DFT results

MoAl12 [Im-3], vanadium on the Mo site, 1 in 4 by vdW-DF2 (remark: doubtful: it includes the strain energy of another functional's geometry) -> substitution energy 0.46 eV
ordered LaSe0.8S0.2 [I4/mmm], (110) surface, 12.0 Å film by HSE06 (remark: doubtful: it includes the strain energy of another functional's geometry) -> surface energy 0.51 J/m2